First-principles data

When Si2Cl6(ads) → 2 SiCl3(ads) on CoSi2(110) with Co/Si termination is calculated with r2SCAN+rVV10//rev-vdW-DF2 (remark: the same calculation in rev-vdW-DF2 missed its lab check; DFT didn't follow the whole path), the activation barrier from the adsorbed reactant is 0.44 eV and the energy of the transition state relative to the gas-phase reactant is -0.24 eV.
We ran optB88-vdW//rev-vdW-DF2 on the surface dissociation step CH3C(CH2)CH3* + * → CH3C(CH)CH3* + H* on Al/Ru-terminated RuAl(110) (remark: the same calculation in rev-vdW-DF2 missed its lab check) and found that its activation barrier from the adsorbed reactant is 0.35 eV and its energy of the transition state relative to the gas-phase reactant is -0.85 eV.
We ran optB88-vdW//rev-vdW-DF2 on the elementary step cyclo[CH2CH2CH2CH2CH2CH2CH2CH]* → cyclo[CH2CH2CH2CH2CH2CH2CHCH]* + H* on the Ir(100) surface (remark: the same calculation in rev-vdW-DF2 missed its lab check) and found that its activation barrier from the adsorbed reactant is 0.25 eV.
When the reaction SiHCl3* → SiHCl2* + Cl* on Si-terminated PtSi(011) (axes b < a < c) precovered with 3.8 CH3 per nm² (simulation cell of 1.58 nm² in the surface plane) is calculated with r2SCAN+rVV10//rev-vdW-DF2 (remark: the same calculation in rev-vdW-DF2 missed its lab check on clean surfaces' barriers; the saddle is mainly another motion than the bond's breaking), the activation barrier from the adsorbed reactant is 0.50 eV, the reverse activation barrier from the separately adsorbed products is 2.14 eV and the energy of the transition state relative to the gas-phase reactant is -0.01 eV.
We ran r2SCAN+rVV10//rev-vdW-DF2 on the reaction cyclo[CH2CH2CHCHCH]* → CpH* + H* on Al-terminated D023-ZrAl3(110) (remark: the same calculation in rev-vdW-DF2 missed its lab check) and found that its activation barrier from the adsorbed reactant is 1.21 eV.
When the reaction cyclo[CH(CH3)CH2CH2CH2CH2]* → cyclo[C(CH3)CH2CH2CH2CH2]* + H* on Si-terminated ZrSi2(021) (axes c < a < b) is calculated with rev-vdW-DF2 (remark: this method missed its lab check), the activation barrier from the adsorbed reactant is 1.12 eV and the energy of the transition state relative to the gas-phase reactant is 0.62 eV.
We ran rev-vdW-DF2 on the decomposition of adsorbed AlH(CH3)2 to adsorbed Al(CH3)2 and adsorbed H on aluminum-terminated Al3Ta(110) with 17.2 preadsorbed aluminum atoms per square nanometer (simulation cell of 1.4 nm² in the surface plane) (remark: this method missed its lab check on clean surfaces' barriers) and found that its activation barrier from the adsorbed reactant is 0.42 eV, its reverse activation barrier from the separately adsorbed products is 0.38 eV, its energy of the transition state relative to the gas-phase reactant is -0.73 eV and its energy of the transition state less that on the clean surface, both relative to the gas is 0.52 eV.
We ran RPBE//rev-vdW-DF2 on the reaction (CH3)3CNH2* → CH3C(CH2)(CH3)NH2* + H* on Ru(0001) precovered with 1.3 dmbd per nm² (1.59 nm² cell, dmbd: 2,3-dimethylbutadiene) and found that its activation barrier from the adsorbed reactant is 0.93 eV.